| Compound | Space group | Case | Method | Remark | Substitution energy [eV] |
|---|---|---|---|---|---|
| LaAuZn2Si | C2 | Sb substituting for Si, 1 in 5 | HSE06 | doubtful: it includes the strain energy of another functional's geometry | -0.32 |
| CuBSe2 | C2/m | I_Se center (3-fold site), substituted fraction x = 1/16 | HSE06 | doubtful: it includes the strain energy of another functional's geometry | 0.23 |